First-principles data

Formula; Space group; Case; Theory; Result
La3In5; Cmcm, no. 63; -; HISS; "average DOS within approximately ±0.4 eV of the Fermi level 0.556 states/eV per atom; Hill-averaged shear modulus GH 19.61 GPa; E_Hill 52.64 GPa; νH 0.343"
La2ScPt4Al3; C222; Ge substituting for Al (4-fold site), 1 in 9; PBEsol; average DOS within approximately ±0.4 eV of the Fermi level 0.711 states/eV per atom